DFT results

crystal & system & functional & remark & shortest H-Mo distance (adsorbate H, surface Mo) [angstrom] \\
\hline
atomic H adsorbed on Mo(321) precovered with 5.4 SiCl per nm² & 1.11 nm² cell & rev-vdW-DF2 & an adsorbed state may be short-lived; the layer is metastable & 1.92 \\